{"compound": "PbSnAs2", "space_group": "No. 160", "method": "PBE+D3(BJ)", "ΔE_f [eV/atom]": 0.09}
{"compound": "SnPtS2Se2", "system": "sheet, +2% uniaxial strain in its plane, at right angles to a shortest lattice vector, other dimensions held", "method": "r²SCAN", "electron effective mass [m_e]": 0.47}
{"compound": "CaPbCrNbO6", "space_group": "No. 216", "system": "with the lattice vectors of SrPbCrNbO6", "method": "PBE+U", "largest local magnetic moment (spin contribution) [μ_B]": 2.622}
{"compound": "NaW2S4", "space_group": "No. 10", "method": "GGA-PBE", "mean density of states in a window of roughly ±0.2 eV centred on E_F [states/eV per atom]": 0.615}
{"compound": "ZrNi2Sb", "space_group": "No. 194", "method": "GGA-PBEsol", "ρ [g/cm³]": 8.838, "average distance from each atom to its closest neighbor [angstrom]": 2.581, "length of lattice vector a [angstrom]": 4.185, "c-axis lattice parameter [angstrom]": 8.186, "average Zr-site bond length (14 nearest neighbors) [angstrom]": 2.930}
{"compound": "Zr5Al2C3", "space_group": "No. 166", "system": "ε_biax = +0.5% in the (0001) plane", "method": "PET-MAD-S 1.6 (machine-learned potential)", "strain energy per atom [meV atom⁻¹]": 0.836, "average in-plane stress (tensile positive) [GPa]": 1.575}
{"compound": "HfCrN2", "space_group": "No. 123", "method": "GGA-PBE", "average volume per atom [A^3/atom]": 10.6}
{"compound": "Co5Pd", "space_group": "No. 164", "system": "-1.6% [1-100] uniaxial strain", "method": "GGA-PBEsol", "mean density of states in a window of roughly ±0.4 eV centred on E_F [states/eV per atom]": 0.963, "spin polarisation near the Fermi level [%]": -50.63, "largest local magnetic moment (spin contribution) [μ_B]": 1.799, "strain energy per atom [meV atom⁻¹]": 2.694, "uniaxial stress (+ tensile, − compressive) [GPa]": -4.878}